First-principles data

r2SCAN with HSE06 band edges gives a Cl substitutional on O in tetragonal perovskite BaO₃Ti (at (0.5, 0.5, 0.04) on the 1b Wyckoff position) (remark: further charges may be stable; By its imaginary polar vibration the perfect crystal would distort at 0 K, and these numbers are for the undistorted form) a (+/0) donor level above the valence band of 3.31 eV and a (+/0) donor level below the conduction band of 0.00 eV.
HSE predicts that N on As's site in Na3As (space group P63/mmc) has a (+/0) donor level above the valence band of 0.33 eV and a (+/0) donor level below the conduction band of 0.41 eV.
r2SCAN with HSE06 band edges predicts that W on Nb's site in fergusonite YNbO4 (space group C2/c) has a (+/0) donor level above the valence band of 4.09 eV, a (+/0) donor level below the conduction band of 1.15 eV, a (0/-) acceptor level above the valence band of 4.76 eV and a (0/-) acceptor level below the conduction band of 0.48 eV.
HSE predicts that a Mg-on-Ti antisite defect in BaMg₃N₄Ti (space group Cm, monoclinic) (remark: further charges may be stable) has a (-/2-) double acceptor level above the valence band of 0.95 eV and a (-/2-) double acceptor level below the conduction band of 2.38 eV.
r2SCAN with HSE06 band edges predicts that V on Mg's site in Mg2V2O7 (space group P-1) (site 2i at 0.07 0.29 0.58) (remark: further charges may be stable) has a (3+/2+) triple donor level above the valence band of 1.50 eV, a (3+/2+) triple donor level below the conduction band of 2.81 eV, a (2+/+) double donor level above the valence band of 2.61 eV, a (2+/+) double donor level below the conduction band of 1.71 eV, a (+/0) donor level above the valence band of 3.19 eV and a (+/0) donor level below the conduction band of 1.13 eV.
HSE predicts that a H interstitial defect in ternary skutterudite Ge₃Ir₂S₃ has a (+/-) transition level above the valence band of 0.28 eV and a (+/-) transition level below the conduction band of 1.31 eV.
DD-RSH-CAM predicts that O on As's site in SrCaMgSbAs (space group Cmc21) has a (+/0) donor level above the valence band of 1.17 eV, a (+/0) donor level below the conduction band of 0.53 eV, a (0/-) acceptor level above the valence band of 1.42 eV and a (0/-) acceptor level below the conduction band of 0.28 eV.
HSE predicts that a N substitutional on Ge in orthorhombic Ca₂Ge has a (+/0) donor level above the valence band of 0.50 eV and a (+/0) donor level below the conduction band of 0.24 eV.
PBE0 predicts that the complex formed by a H interstitial defect and an O vacancy in rhombohedral perovskite AlLaO₃ (remark: the atom fills the vacancy) has a (3+/+) transition level above the valence band of 2.19 eV.
HSE gives a Sn vacancy in As₄Be₂SiSn (space group I4̄, tetragonal) a (2+/+) double donor level above the valence band of 0.02 eV, a (2+/+) double donor level below the conduction band of 1.30 eV, a (0/2-) transition level above the valence band of 1.20 eV and a (0/2-) transition level below the conduction band of 0.11 eV.
r2SCAN with HSE06 band edges predicts that interstitial Nb in scheelite-type DyNbO₄ (remark: 4f levels left out) has a (+/0) donor level above the valence band of 4.36 eV, a (+/0) donor level below the conduction band of 1.09 eV, a (0/-) acceptor level above the valence band of 4.64 eV and a (0/-) acceptor level below the conduction band of 0.81 eV.
HSE gives Co on Cd's site in Cd5OS4 (space group I-4m2) (site 4e at 0 0 0.22) a (+/0) donor level above the valence band of 0.59 eV and a (+/0) donor level below the conduction band of 1.15 eV.
HSE gives In vacancy in ZnIn2SnP4 (space group I-42m) a (3+/+) transition level above the valence band of 0.05 eV, a (3+/+) transition level below the conduction band of 1.41 eV, a (+/0) donor level above the valence band of 1.16 eV and a (+/0) donor level below the conduction band of 0.29 eV.
DD-RSH-CAM gives a Cr substitutional on Cu in tetragonal Cu₂S a (+/0) donor level above the valence band of 1.00 eV and a (+/0) donor level below the conduction band of 0.77 eV.
DD-RSH-CAM predicts that a W substitutional on Ta in AlO₄Ta (space group I4₁md, tetragonal) has a (0/-) acceptor level above the valence band of 4.25 eV and a (0/-) acceptor level below the conduction band of 1.30 eV.
r2SCAN with HSE06 band edges gives V on Bi's site in tetragonal scheelite BiVO4 (space group I41/a) a (2+/+) double donor level above the valence band of 1.29 eV, a (2+/+) double donor level below the conduction band of 2.00 eV, a (+/0) donor level above the valence band of 1.64 eV, a (+/0) donor level below the conduction band of 1.65 eV, a (0/-) acceptor level above the valence band of 2.24 eV and a (0/-) acceptor level below the conduction band of 1.05 eV.
HSE gives a S vacancy in BiS₂Tl (space group R3̄m, rhombohedral) (remark: further charges may be stable) a (2+/0) transition level above the valence band of 0.64 eV and a (2+/0) transition level below the conduction band of 0.20 eV.
r2SCAN with HSE06 band edges gives a Mn substitutional on Er in ErO₄P (space group I4₁/amd, tetragonal) (remark: 4f levels left out) a (+/0) donor level above the valence band of 0.65 eV and a (+/0) donor level below the conduction band of 7.43 eV.
HSE gives an In vacancy in AlIn₂N₃ (space group Cmc2₁, orthorhombic) a (3+/2+) triple donor level above the valence band of 1.03 eV and a (3+/2+) triple donor level below the conduction band of 1.03 eV.
r2SCAN with HSE06 band edges gives a W substitutional on Ta in NaO₈Ta₃ (space group Ibam, orthorhombic) (on the 8j site with fractional coordinates 0.24, 0.26, 0) a (+/0) donor level above the valence band of 3.40 eV, a (+/0) donor level below the conduction band of 0.84 eV, a (0/-) acceptor level above the valence band of 4.04 eV and a (0/-) acceptor level below the conduction band of 0.20 eV.
r2SCAN with HSE06 band edges gives Al on Sn's site in BiSnSbO6 (space group P-31c) (remark: further charges may be stable) a (0/-) acceptor level above the valence band of 0.19 eV.
HSE predicts that a Be vacancy in chalcopyrite BeGeP₂ has a (2+/+) double donor level above the valence band of 0.22 eV, a (2+/+) double donor level below the conduction band of 1.40 eV, a (-/2-) double acceptor level above the valence band of 0.83 eV and a (-/2-) double acceptor level below the conduction band of 0.79 eV.
r2SCAN+rVV10 with HSE06 band edges gives C on O's site in Te2SO7 (space group Pmn21) (site 4b at 0.24 0.91 0.87) (remark: further charges may be stable) a (0/-) acceptor level above the valence band of 2.99 eV and a (0/-) acceptor level below the conduction band of 1.96 eV.
HSE gives a Sr vacancy in O₃SnSr (space group Cmcm, orthorhombic) (remark: further charges may be stable) a (2+/0) transition level above the valence band of 0.81 eV.